Calculated properties

[r2SCAN+rVV10] vacancy-compensated Y-doped Pca2₁ HfO2, Y on 12.5% of cation sites and vacancies on 3.12% of O sites, (001) film, equibiaxial strain -2%, one SQS realization, cell contents Hf28Y4O62: cell volume per cation = 32.97 Å^3, mean polar shift of the anions from ideal fluorite positions = 0.244 Å, average in-plane stress (positive = tensile, negative = compressive) = -9.4 GPa
[r2SCAN+rVV10] HfO2, tetragonal, S.G. P42/nmc, cation sites 12.5% Sc and 6.25% Mo, fully relaxed, single Hf26Sc4Mo2O64 SQS (remark: the tetragonal cell is distorted, and is tetragonal only on average): cell volume per cation = 32.98 Å^3